Calculated properties

[DFT (r2SCAN)] a-InGaZnO4 (low density, 4.75 g/cc), In atom (neighbours O at 2.08, 2.09, 2.12 and 2.50 Å; H at 1.92 Å; nearest metal Ga at 3.21 Å; 1.92 Å from the defect) at an O vacancy holding one H (charge +1; as H on metal; the missing O was bonded to 3 In; nearest metals In at 2.2 Å, In at 2.2 Å, In at 3.0 Å, Zn at 3.2 Å and In at 3.7 Å) (remark: such values missed their lab check, which had only other elements; a learned potential made the glass): ¹¹⁵In nuclear quadrupole coupling constant (C_Q) = -187 MHz, EFG asymmetry parameter η = 0.77